Computed values

Formula & Space group & Method & Result \\
\hline
La3MnPO3Te & P4/nmm & HSE & atomic volume 21 A^3/atom \\
InEu$_{2}$N & R-3m & r²SCAN+U & total-energy difference between valence configurations (trivalent minus divalent) 0.24 eV per ion; volume reduction of the trivalent state relative to the divalent state 11.1 % \\